Simulation summary

When BiY<sub>6</sub>O<sub>12</sub> (space group #148) ((11-20)-plane biaxial strain: -3%) is calculated with HSE, the density of states within about 0.4 eV of the Fermi energy is 0.254 states/eV per atom, the E(ε) − E(0) is 16.32 meV/atom and the ⟨σ<sub>∥</sub>⟩ (tension positive) is -7.429 GPa. When ZrCo<sub>2</sub>Ge<sub>2</sub> (space group #139) is calculated with HSE, the density of states within about 0.4 eV of the Fermi energy is 0.340 states/eV per atom. We ran r²SCAN on Ti3ZnIn2 (space group P4/mmm) and found that its density of states within about 0.4 eV of the Fermi energy is 0.857 states/eV per atom and its highest zone-center phonon frequency of the computed cell is 271.4 cm-1. When In<sub>5</sub>Al<sub>2</sub>As<sub>4</sub>Bi<sub>3</sub> (space group #160) (at the lattice parameters of In<sub>5</sub>Al<sub>2</sub>As<sub>4</sub>Sb<sub>3</sub>) is calculated with vdW-DF2, the density of states within about 0.4 eV of the Fermi energy is 0.090 states/eV per atom. When Al<sub>3</sub>CuRu<sub>2</sub> (space group #123) is calculated with LDA, the density of states within about 0.4 eV of the Fermi energy is 0.414 states/eV per atom. When WC-type vanadium nitride is calculated with SCAN+rVV10, the density of states within about 0.4 eV of the Fermi energy is 0.190 states/eV per atom. We ran rev-vdW-DF2 on Sn<sub>3</sub>Nb<sub>4</sub>Sc<sub>4</sub>Ge (space group #107) and found that its density of states within about 0.4 eV of the Fermi energy is 0.809 states/eV per atom. When Sn<sub>2</sub>AgNi<sub>2</sub>Pd (space group #65) is calculated with WC, the density of states within about 0.4 eV of the Fermi energy is 0.512 states/eV per atom. When Ti<sub>6</sub>C<sub>5</sub> (space group #12) is calculated with rev-vdW-DF2, the density of states within about 0.4 eV of the Fermi energy is 0.314 states/eV per atom. We ran HSE on Al<sub>4</sub>Hf<sub>3</sub>B<sub>2</sub> (space group #155) and found that its density of states within about 0.4 eV of the Fermi energy is 0.110 states/eV per atom. We ran r2SCAN+D3(BJ)-ATM on VBe<sub>2</sub> (space group #194) (at the lattice parameters of Be<sub>2</sub>Mo) and found that its density of states within about 0.4 eV of the Fermi energy is 0.792 states/eV per atom. When Ni<sub>2</sub>Co<sub>2</sub>Ru (space group #12) is calculated with GGA-PBEsol, the density of states within about 0.4 eV of the Fermi energy is 1.294 states/eV per atom, the spin polarization ratio near the Fermi energy is -32.48 % and the largest local spin magnetic moment μ<sub>spin</sub> is 1.705 μB. We ran r2SCAN-L on NbTaAl<sub>2</sub>Se<sub>8</sub> (space group #71) and found that its density of states within about 0.4 eV of the Fermi energy is 0.235 states/eV per atom. When Ta<sub>4</sub>GeSi<sub>7</sub> (space group #25) (at the lattice parameters of W<sub>4</sub>GeSi<sub>7</sub>) is calculated with GGA-PBEsol, the density of states within about 0.4 eV of the Fermi energy is 0.277 states/eV per atom. When ZrHf<sub>2</sub>Y<sub>3</sub>P<sub>6</sub> (space group #12) is calculated with r2SCAN+SOC, the density of states within about 0.4 eV of the Fermi energy is 0.343 states/eV per atom and the enthalpy of mixing ΔH<sub>mix</sub> from the R-3m end members YHfP<sub>2</sub> and YZrP<sub>2</sub> is -0.369 meV/atom. We ran OFR2 on Bi<sub>6</sub>Zr<sub>2</sub>HfCa<sub>3</sub> (space group #12) and found that its density of states within about 0.4 eV of the Fermi energy is 0.294 states/eV per atom. We ran r2SCAN+D3(BJ) on Nb<sub>6</sub>VZr<sub>5</sub> (space group #44) and found that its density of states within about 0.4 eV of the Fermi energy is 1.395 states/eV per atom. We ran r²SCAN on La<sub>2</sub>Ba<sub>2</sub>TeS<sub>3</sub> (space group #8) and found that its density of states within about 0.4 eV of the Fermi energy is 0.449 states/eV per atom, its highest zone-center phonon frequency of the computed cell is 225.2 cm-1 and its enthalpy of mixing ΔH<sub>mix</sub> from the R-3m end members BaLaTe<sub>2</sub> and BaLaS<sub>2</sub> is 38.41 meV/atom. When Co4Al2InGe (space group Pmmm) is calculated with LDA, the density of states within about 0.4 eV of the Fermi energy is 0.686 states/eV per atom, the spin polarization ratio near the Fermi energy is 4.11 % and the largest local spin magnetic moment μ<sub>spin</sub> is 0.336 μB. When Sc<sub>3</sub>S<sub>4</sub> (space group #12) is calculated with HSE12s, the density of states within about 0.4 eV of the Fermi energy is 0.231 states/eV per atom. When In<sub>2</sub>ZnCo<sub>6</sub>Sc<sub>3</sub> (space group #12) is calculated with BEEF-vdW, the density of states within about 0.4 eV of the Fermi energy is 0.857 states/eV per atom. When GeSi<sub>5</sub>C<sub>5</sub>Sn (space group #156) (+1.6% equibiaxial strain in (0001), other strain components zero) is calculated with r²SCAN, the density of states within about 0.4 eV of the Fermi energy is 0.096 states/eV per atom and the ⟨σ<sub>∥</sub>⟩ (tension positive) is 6.049 GPa. When MgHfB<sub>4</sub> (space group #191) (1/1 SL) is calculated with OFR2, the density of states within about 0.4 eV of the Fermi energy is 0.134 states/eV per atom. When MoW<sub>5</sub>N<sub>6</sub> (space group #189) is calculated with r²SCAN, the density of states within about 0.4 eV of the Fermi energy is 0.524 states/eV per atom.